formula; space group; theory; E_form [eV atom⁻¹]
Sr4CaSi2; P21/m; r²SCAN; -0.40
Zn3O2(CO3); C2; r2SCAN+rVV10; -1.44
Ru2PdO4; P21/c; r²SCAN; -0.94
AlMn3MoAs4; P3m1; r2SCAN+rVV10; -0.30